At the DFT-r2SCAN level, BaSrMoWO8 (I-4m2, No. 119) shows an E_f of -2.77 eV atom⁻¹.